Computed values

r2SCAN on HSE06 geometries run on α-quartz SiO2, oxygen-site nitrogen next to the hydrogen interstitial, charge -1, spin 1/2, about C1 symmetry, nucleus: O with 2 Si at 1.60 to 1.68 Å, 2.73 Å from the atom with the most spin (remark: this charge is never the stable one) finished: quadrupole coupling eQVzz/h of ¹⁷O = -4.73 MHz, net spin on the atom (in its Voronoi cell) = 0.091 electrons